Within PBE+D3(BJ), AlAsS₂Se₂ (P4̄, #81) (uniaxial [110] strain of +1%) is found to have a lattice constant c of 8.385 Å, a density of 3.446 g/cm³, a mean distance to the nearest neighbour of 2.288 Å, a shortest distance from Al to its first shell of neighbours of 2.277 Å, a longest distance from Al to its first shell of neighbours of 2.417 Å and a mean transverse strain of -0.440 %.

HgLiC₁₂ (P6/mmm, #191) was studied in PBE (remark: doubtful), where its lattice constant c equals 12.14 Å and its mean distance from the Hg site to its 18 nearest neighbours equals 4.368 Å.

Within PBE, CuAlTi2O6 (R3) (-3% uniaxial strain along [1-100]) is found to have a lattice constant c of 13.72 Å, a density of 4.710 g/cm³, a mean distance to the nearest neighbour of 1.895 Å, a shortest distance from Al to its first shell of neighbours of 1.890 Å, a longest distance from Al to its first shell of neighbours of 2.013 Å and a mean transverse strain of 1.040 %.

Within rev-vdW-DF2, Pb2ZnO3 (P4mm) (remark: doubtful) is found to have a lattice constant c of 13.41 Å.

HfSiO₄ (Ima2, #46) was studied in PBE (remark: doubtful), where its lattice constant c equals 10.87 Å.

As measured, unstrained MoP (P-6m2) has a density of 7.34 g/cm³. As measured, unstrained MoP (WC type, hexagonal, P-6m2) has a = 3.23, c = 3.207 Å. MoP (P-6m2) (+1% biaxial strain in the (10-10) plane) was studied in PBE, where its lattice constant c equals 3.227 Å, its density equals 7.163 g/cm³, its mean distance to the nearest neighbour equals 2.467 Å, its shortest distance from Mo to its first shell of neighbours equals 2.467 Å, its longest distance from Mo to its first shell of neighbours equals 2.475 Å and its strain normal to the (10-10) plane equals -0.777 %.

Within PBEsol, HfNb3N4 (P-6m2) (-2.25% biaxial strain in the (10-10) plane) is found to have a lattice constant c of 10.75 Å, a density of 10.34 g/cm³, a mean distance to the nearest neighbour of 2.163 Å, a shortest distance from Hf to its first shell of neighbours of 2.199 Å, a longest distance from Hf to its first shell of neighbours of 2.217 Å and a strain normal to the (10-10) plane of 1.441 %.

Sr2TiNbO6 (P4/mmm) (+1.5% uniaxial strain along [100]) was studied in PBE, where its lattice constant c equals 7.981 Å, its density equals 5.276 g/cm³, its mean distance to the nearest neighbour equals 2.149 Å, its shortest distance from Sr to its first shell of neighbours equals 2.737 Å, its longest distance from Sr to its first shell of neighbours equals 2.937 Å and its mean transverse strain equals -0.317 %.